First-principles data

PBEsol gives MgZnGeSe₄ (space group I4̄, No. 82) a mean electron effective mass of 0.16 electron masses.